{"formula": "transfer of one chlorine atom from SiH2Cl2* to the surface, leaving SiH2Cl*, on CoSi(100) (Co/Si-terminated, 3.4 preadsorbed CH2CHCH2/nm²)", "case": "1.17 nm² of surface per periodic cell", "xc": "RPBE//rev-vdW-DF2", "remark": "not checked against measurements; the layer rearranges into a higher form than its reference, and a lower one may exist; an adsorbed state may be short-lived; it may split as it lands", "reaction energy with each species adsorbed separately [eV]": -0.43}
{"formula": "the reaction SiHCl3* → SiHCl2* + Cl* on Ni/Si-terminated NiSi(111) precovered with 7.8 Ni per nm²", "case": "1.16 nm² cell", "xc": "r²SCAN+rVV10//rev-vdW-DF2", "remark": "not checked against measurements; an adsorbed state may be short-lived; it may split as it lands", "reaction energy with each species adsorbed separately [eV]": -1.19}